| crystal | space group | case | theory | remark | result |
|---|---|---|---|---|---|
| MnPoO₃ | Pnma | - | r2SCAN+U | - | density 7.93 g/cm^3; formation energy with respect to competing phases 36 meV per atom |
| Ba₂SrSn₆ | P3̄1m | - | r²SCAN | - | total magnetic moment per atom 0.00 μ_B/atom |
| Ba₂Ti₂Te₅ | P2₁2₁2₁ | - | r²SCAN | - | cell volume per atom 34.6 Å³/atom |
| Ba₂MoO₄ | Immm | - | r2SCAN+U | the magnetic order is undecided | total magnetic moment per atom 0.00 μ_B/atom |
| ordered CrSe₀.₅S₀.₅ | P6̄m2 | - | r²SCAN | - | shear modulus of elasticity 23 GPa; Young's modulus of elasticity 63 GPa |
| V₃Fe₃Sn₄ | P4/mmm | - | r²SCAN | - | formation energy 0.17 eV per atom |
| MgGaAlSnAs₄ | I4̄ | light: sun, lifetime: 1, gap: HSE06, bands: semilocal | AMSET (on r2SCAN's bands) | - | μe in the photovoltaic cell 2068.7 cm²/(V s); μh in the photovoltaic cell 155.4 cm²/(V s) |
| Ru₄Si₅O₂₀ | C2 | - | r2SCAN+rVV10 | - | formation energy -2.07 eV per atom |
| Mn4CN | I-4m2 | - | r2SCAN+rVV10 | - | largest site-resolved magnetic moment 3.13 μ_B; net magnetization 0.03 T; modulus of the electron spin polarization P(EF) 1 %; energy by which FM order is favored over the best competing order -103 meV per magnetic atom |
| TaV₄Mn | F4̄3m | - | r²SCAN | - | cell volume per atom 14.4 Å³/atom |
| YPd₄Au₇(012̄) surface | P1̄ | - | r²SCAN | - | surface energy σ 1.07 J/m2 |
| ordered TiGe₀.₂₅Si₁.₇₅ | P1̄ | - | r²SCAN | - | density 4.42 g/cm^3; formation energy with respect to competing phases 21 meV per atom; cohesive energy (E_coh) 5.13 eV per atom; DOS(EF) 0.23 per eV per atom |